[r2SCAN+rVV10] (101)-oriented α-cristobalite SiO2 with a single-silanol surface concentration of 4.9 × 10¹⁴ cm⁻², C atom (in a molecule with no bond to the surface; bonded to 2 O and C) of intact adsorbed CF3COOH, at a coverage of 0.61/nm²: shortest bond length C-O = 1.22 Å, longest bond length C-O = 1.30 Å, bond length C-C = 1.55 Å, height above the adsorbate-free surface's top heavy atom = 1.4 Å
[r2SCAN+rVV10] bare monoclinic-phase HfO2 (-111) substrate, C atom (bonded to 2 O, and to O and Hf of the surface) of intact adsorbed CO2, at a coverage of 0.76/nm²: shortest bond length C-O = 1.26 Å, longest bond length C-O = 1.27 Å, bond length C-O (to the surface) = 1.34 Å, bond length C-Hf (to the surface) = 2.52 Å, height above the adsorbate-free surface's top heavy atom = 0.7 Å